Computed values

## Nb1 O4 V1 in Pmma
HSEsol results
highest spin moment of any atom: 1.704 Bohr magnetons

## Ba2ZrTiO6 in Fm-3m, neutral Zr interstitial, 30-atom cell
DFT (r2SCAN) results
highest spin moment of any atom: 0.373 Bohr magnetons

## Al1 B1 P2 in P-4m2, Si replacing P, 1 in 16
mBJ results
highest spin moment of any atom: 0.170 Bohr magnetons

## Co1 Cs3 F6 in Fm-3m, (110) surface plane, 10.2 Å film
hybrid DFT (HSE06) results
remark: not the ground state; doubtful: the run may have ended in a false, metastable or unconverged electronic or spin state
highest spin moment of any atom: 3.201 Bohr magnetons

## Mn1 S1 in I-4m2, under +2% of biaxial strain in the (001) plane
DFT-PBE results
highest spin moment of any atom: 4.047 Bohr magnetons
experiment: unstrained Mn1 S1 (α, Fm-3m): ordered moment = 5 μB (for Mn, 4.2 K)

## Al12 Ga4 N15 Si1 in R3m
DFT-PBE results
highest spin moment of any atom: 0.172 Bohr magnetons

## Ni1 O4 W1 in P2/c, (001) surface plane, 9.9 Å film
revPBE results
highest spin moment of any atom: 1.584 Bohr magnetons

## Li2 O3 V1 in Cc, (010) surface plane, 12.7 Å film
r2SCANh results
highest spin moment of any atom: 1.307 Bohr magnetons